DFT results

Calculations on As substituting for Si (next to 1 C) in CSi3 [P3m1] (1 in 27) with GFN1-xTB (tight binding) yield a DOS near E_F (about ±0.4 eV) of 0.257 states/eV per atom.
With DFT (PBEsol), we obtain for a substitutional Mn impurity at the Ni site (site 2 of 2) in orthorhombic ThNi [Pnma] (1-in-16 replacement) a DOS near E_F (about ±0.4 eV) of 0.943 states/eV per atom.
Calculations on a substitutional Pt impurity at the Ni site (next to 4 Co, 6 Cu and 2 Ni) in monoclinic CoNiCu₂ [Cm] (Pt doping level: 16.7%) with AM05 yield a DOS near E_F (about ±0.4 eV) of 1.026 states/eV per atom, a degree of spin polarisation around E_F of -62.13 %, a total spin moment m_s of the cell of 12.26 Bohr magnetons and a maximum atom-resolved spin moment of 1.704 Bohr magnetons.
With DFT (LDA), we obtain for MnFe5Se6 [P-3m1] a DOS near E_F (about ±0.4 eV) of 1.065 states/eV per atom, a degree of spin polarisation around E_F of -3.24 % and a maximum atom-resolved spin moment of 2.432 Bohr magnetons.
With DFT (PBE), we obtain for a substitutional Ti impurity at the Hf site in trigonal HfPtSe₃Te [P3m1] (1-in-4 replacement) a DOS near E_F (about ±0.4 eV) of 0.289 states/eV per atom.
Calculations on orthorhombic YRe₂GeC [Cmcm] with rev-vdW-DF2 yield a DOS near E_F (about ±0.4 eV) of 0.543 states/eV per atom.
With WC, we obtain for a substitutional N impurity at the O site (2-fold site) in tetragonal Ba₂LaCu₂TaO₈ [P4/mmm] (1-in-16 replacement) (remark: doubtful) a DOS near E_F (about ±0.4 eV) of 0.326 states/eV per atom.
Calculations on hexagonal Hf₅Si₃ [P6₃/mcm] with DFT (r2SCAN) yield a DOS near E_F (about ±0.4 eV) of 0.454 states/eV per atom.
Calculations on a substitutional Pb impurity at the Ti site in tetragonal ordered Hf₀.₅Ti₀.₅N [P4/mmm] (1-in-8 replacement) with DFT (PBEsol) yield a DOS near E_F (about ±0.4 eV) of 0.355 states/eV per atom.
With DFT (LDA), we obtain for cubic Si₄GeC₃ [P4̄3m] (remark: doubtful) a DOS near E_F (about ±0.4 eV) of 0.109 states/eV per atom.
With RPBE, we obtain for rhombohedral Zr₃WMo₂N₆ [R3] a DOS near E_F (about ±0.4 eV) of 0.262 states/eV per atom.
Calculations on Zn substituting for Al (site 1 of 5) in WMoAl10 [P312] (3.33% Zn) with DFT (PBEsol) yield a DOS near E_F (about ±0.4 eV) of 0.208 states/eV per atom.
With LAK, we obtain for cubic Fe₃GeC [Pm3̄m] a DOS near E_F (about ±0.4 eV) of 0.643 states/eV per atom.
Calculations on neutral antisite Ni on the Mn sublattice in Heusler MnNi₂In (calculated in a cell of 32 atoms) with DFT (PBE) yield a DOS near E_F (about ±0.4 eV) of 0.727 states/eV per atom, a degree of spin polarisation around E_F of -29.56 %, a total spin moment m_s of the cell of 30.91 Bohr magnetons and a maximum atom-resolved spin moment of 3.609 Bohr magnetons.
With DFT (PBEsol), we obtain for a substitutional Sb impurity at the Si site (next to 4 Co and 6 Ni) in orthorhombic CoNi₃Si₂ [Pmc2₁] (1-in-8 replacement) a DOS near E_F (about ±0.4 eV) of 0.516 states/eV per atom.
With DFT (r2SCAN), we obtain for a substitutional Al impurity at the Pb site in antifluorite Mg₂Pb (Al doping level: 25%) a DOS near E_F (about ±0.4 eV) of 0.239 states/eV per atom.
With DFT (PBE), we obtain for a substitutional B impurity at the C site in rhombohedral VNbCN [R3m] (1-in-7 replacement) a DOS near E_F (about ±0.4 eV) of 0.473 states/eV per atom.
Calculations on a substitutional Li impurity at the Pd site (next to 5 Pd and 5 Ti) in tetragonal Ti₃Pd₅ [P4/mmm] (1-in-20 replacement) with DFT (r2SCAN) yield a DOS near E_F (about ±0.4 eV) of 0.716 states/eV per atom.
With r2SCAN+rVV10, we obtain for NbWSe4 [P-6m2] a DOS near E_F (about ±0.4 eV) of 0.381 states/eV per atom.
With LAK, we obtain for a substitutional N impurity at the C site (site 1 of 2) in orthorhombic Hf₂TiC₃ [Immm] (N doping level: 16.7%) a DOS near E_F (about ±0.4 eV) of 0.148 states/eV per atom.
With DFT (PBEsol), we obtain for orthorhombic HfWVIrO₈ [Pmmm] a DOS near E_F (about ±0.4 eV) of 0.426 states/eV per atom, a degree of spin polarisation around E_F of 51.89 %, a maximum atom-resolved spin moment of 1.469 Bohr magnetons and an energy of mixing ΔE_mix (reference states: HfWV₂O₈ and HfWIr₂O₈, both in space group Pmmm) of 12.27 meV/atom.
With DFT (PBE), we obtain for a substitutional In impurity at the Ge site (9-fold site) in orthorhombic Ta₅Ge₃ [Fmmm] (1-in-12 replacement) a DOS near E_F (about ±0.4 eV) of 0.361 states/eV per atom.
With TPSS, we obtain for a substitutional Pd impurity at the Ir site (next to 8 Ir and 4 Li) in orthorhombic LiIr₃ [Imm2] (Pd doping level: 16.7%) a DOS near E_F (about ±0.4 eV) of 0.665 states/eV per atom.
With DFT (r2SCAN), we obtain for V substituting for Ti (site 1 of 4) in Ti6CN5 [P2/m] (8.33% V) a DOS near E_F (about ±0.4 eV) of 0.402 states/eV per atom.